Computed values

Compound & Theory & Average volume per atom [Å³ per atom] \\
\hline
full-Heusler TiRu$_2$Ga & vdW-DF-cx & 13.7 \\